a-InGaZnO4 at a low density of 4.75 g/cm³, In atom (bonded to 5 O and 1 H; to 5 O without the defect; 2.04 Å from the defect) at an O vacancy holding two H (charge 0; as two H on metals; the missing O was bonded to 2 In and 1 Ga; nearest metals Ga at 1.7 Å, In at 2.0 Å, In at 2.4 Å, Ga at 3.3 Å and Zn at 3.8 Å) by LAK on r2SCAN geometries (remark: such values missed their lab check, which had only other elements; a learned potential made the glass; the sign means little, as η is near 1) => quadrupole coupling constant C_Q of ¹¹⁵In 141 MHz